At the optB86b-vdW+SOC level, U2AsN2 (#164) shows a theoretical electronic band gap of 0.00 eV. According to DFT-HSE06, Co2NiPt7Pd2 (#107) has a DOS near EF (about ±0.4 eV) of 0.551 states/eV per atom, a DOS spin polarization near EF of -26.73 % and a max. atomic spin moment ms of 2.407 Bohr magnetons. According to DFT-HSE06, a F_i^{×} center in Mg5MnS6 (#12) (36-atom cell) has a greatest distance moved by any host atom of 0.735 angstrom. According to DFT-r2SCAN, Ta2Mo (#139) has a unit cell dimension a of 3.230 angstrom, a unit-cell edge length c of 9.840 angstrom, a ρ_calc of 14.81 g/cm3, a mean nearest-neighbour distance of 2.769 angstrom and a shortest interatomic contact of 2.769 angstrom. According to optB86b-vdW, Ni substituting for Rh in a sheet of RhSbS3 (1 in 8) has a work function Φ of 5.34 eV. In the lab, SnO (P4/nmm) shows an ionisation energy of 4.65 eV (film, p-type, measured in air, photoelectron spectroscopy in air). According to rVV10, a sheet of SnO (Pca21) (1 layer) has a VBM depth below vacuum of 5.43 eV. At the PET-OMAD-S (machine-learned potential) level, a V_Ag^{×} center in Mg5Ag2Zn (#55) (32-atom cell, from the pure elements) shows an energy of formation of 0.87 eV. At the DFT-PBEsol level, Ca2AuZn3 (Cm) shows a DOS near EF (about ±0.4 eV) of 0.541 states/eV per atom.